PbFe(BO3)2 in R-3 by r2SCAN+U → color coordinate L* 56, CIE a* 3, b* 20, chroma C* 20
SrAg5Ge2 in Immm by r2SCAN → resistivity × MFP, worst axis 19.4 ×10⁻¹⁶ Ω m²
RhPdSn6 in C2/m by r2SCAN → color coordinate L* 85, CIE a* 0.00, b* 4, chroma C* 4
In2SiTe in I-42d by r2SCAN+rVV10 shifted to the HSE06 gap → computed absorption onset energy minus bandgap 0.09 eV, photon energy hν at the 10 per micron onset of direct absorption 2.09 eV, 589 nm absorption coefficient due to k-conserving transitions 11 per μm, photovoltaic efficiency limit of a 0.5 μm film from direct optical transitions 29.6 %
Ca5In2Sb in I4/mcm by r2SCAN → plasma frequency 1.74 eV, RMS Fermi velocity 2.36 ×10⁵ m/s, ρ0 × λ 42.1 ×10⁻¹⁶ Ω m², min. plasma freq. 1.59 eV, largest principal value of ωp 1.99 eV, product of bulk resistivity and mean free path (ρ0λ) along the optimal axis 37.0 ×10⁻¹⁶ Ω m²
W3MoTe8 in P-6m2 by HSE06 → computed E_gap 1.20 eV
C13H15FN2O2 in C2/c by r2SCAN+rVV10 → cell volume per atom 8.7 Å^3/atom
CsGaUO2(PO4)2 in P-1 by r2SCAN → Eg (r2SCAN, no SOC) 2.72 eV